Crystal  System  Method  Remark  Trap energy E$_{T}$ − E$_{V}$ for the +1/0 transition, with respect to the a-In$_{3}$GaZn$_{2}$O$_{8}$ valence band [eV]
Zn_Hf near the a-HfO$_{2}$/a-In$_{3}$GaZn$_{2}$O$_{8}$ interface  at a depth of 2.0 Å in amorphous HfO$_{2}$ from interface 1, 8-fold coordinated by O  HISS  one site in one model; a metastable level in HSE06; includes a wider rearrangement of the stack; involves a charge at which the stack's own anions bond to each other; the same calculation in HSE06 missed its lab check  1.11